- Hf2PdAu (Fm-3m): r²SCAN mean density of states in a window of roughly ±0.2 eV centred on E$_F$ 0.969 states/eV per atom, average electron speed at the Fermi level 4.630 10⁵ m/s
- hexagonal B2 Cu3 Y1 (P6/mmm): HSE mean density of states in a window of roughly ±0.2 eV centred on E$_F$ 0.343 states/eV per atom